Simulation summary

Q: What does r²SCAN give for C on S's site next to a vacancy of S in 2H-MoS2 [P63/mmc] (2H polytype, at the measured lattice, charge -1, Cs but nearly C3v symmetry)?
A: The average distance between the defect C atom and 3 neighboring Mo atoms is 1.961 Å and the total spin moment m_spin is 1 Bohr magnetons.